Simulation summary

When TaVIr2 [I4mm] is calculated with LDA (remark: doubtful: it includes the strain energy of another functional's geometry), the E_rel (reference: P4/mmm ordering, 0% unlike pairs) is 13.87 meV per atom.